Bi5O10N (P2_1/c, No. 14), Zr atom occupying a Bi lattice site (Zr_Bi), at (0.35, 0.69, 0.91) on a 4e lattice site; r2SCAN with HSE06 band edges (remark: further charges may be stable); unpaired electrons (charge +1): 0.00; unpaired electrons (charge 0): 1
sillimanite (Al2SiO5) (Pnma), Si on Al's site, site 4c at 0.15 0.25 0.36; r2SCAN with HSE06 band edges; unpaired electrons (charge +1): 0.00; unpaired electrons (charge 0): 1; unpaired electrons (charge -1): 0.00
Hg2CuBS4 (I-4, No. 82), Mn atom occupying a Cu lattice site (Mn_Cu); r2SCAN with HSE06 band edges (remark: further charges may be stable); unpaired electrons (charge +1): 5
CuLaSe2 (P2_1/c, No. 14), Zr atom occupying a La lattice site (Zr_La); r2SCAN with HSE06 band edges (remark: further charges may be stable); unpaired electrons (charge +1): 0.00; unpaired electrons (charge 0): 1
K3(CO3)F (R-3c), interstitial K; r2SCAN with HSE06 band edges (remark: further charges may be stable); unpaired electrons (charge +1): 0.00; unpaired electrons (charge 0): 1
Zn7MgO8 (Cm, No. 8), N atom occupying an O lattice site (N_O), at (0.28, 0, 0.67), Wyckoff 2a; r2SCAN with HSE06 band edges; unpaired electrons (charge +1): 2; unpaired electrons (charge 0): 1; unpaired electrons (charge -1): 0.00
Zn2GeSiN4 (P2_1, No. 4), Eu atom occupying a Zn lattice site (Eu_Zn), at (0.08, 0, 0.37), Wyckoff 2a; r2SCAN with HSE06 band edges; unpaired electrons (charge +1): 6; unpaired electrons (charge 0): 7
cubic Y3KF10, K self-interstitial (K_i); r2SCAN with HSE06 band edges; unpaired electrons (charge +1): 0.00; unpaired electrons (charge 0): 1
Sr7GeN6 (Pbcn), Li on Sr's site, site 8d at 0.04 0.24 0.52; r2SCAN with HSE06 band edges (remark: further charges may be stable); unpaired electrons (charge 0): 1; unpaired electrons (charge -1): 0.00
BaAs2 (Pc, No. 7), Te atom occupying an As lattice site (Te_As), at (0.9, 0.35, 0.71), Wyckoff 2a; r2SCAN+rVV10 with HSE06 band edges; unpaired electrons (charge +1): 0.00; unpaired electrons (charge 0): 1; unpaired electrons (charge -1): 0.00
VTaO5 (P2_1/c, No. 14), O vacancy defect (Va_O), at (0.01, 0.52, 0.26) on a 4e lattice site; r2SCAN with HSE06 band edges (remark: further charges may be stable); unpaired electrons (charge +2): 0.00; unpaired electrons (charge +1): 1
Zn4Se3S (R3m, No. 160), S-on-Zn antisite defect (S_Zn), at (0, 0, 0), Wyckoff 3a; r2SCAN with HSE06 band edges; unpaired electrons (charge +1): 1; unpaired electrons (charge 0): 0.00; unpaired electrons (charge -2): 0.00
Ga4CdAs4Se (R3m, No. 160), Se vacancy defect (Vac_Se); r2SCAN with HSE06 band edges; unpaired electrons (charge 0): 0.00; unpaired electrons (charge -1): 1
BaSi6ON8 (Imm2, No. 44), Si vacancy defect (Vac_Si), 4d position, fractional coordinates 0, 0.34, 0.46; r2SCAN with HSE06 band edges; unpaired electrons (charge -3): 1; unpaired electrons (charge -4): 0.00
TiZrPb2O6 (R3m, No. 160), Sn atom occupying a Ti lattice site (Sn_Ti); r2SCAN with HSE06 band edges; unpaired electrons (charge +1): 1; unpaired electrons (charge 0): 0.00
3R-MoSe2 (R3m), N on Se's site, site 3a at 0 0 0.25; r2SCAN+rVV10 with HSE06 band edges; unpaired electrons (charge 0): 1; unpaired electrons (charge -1): 0.00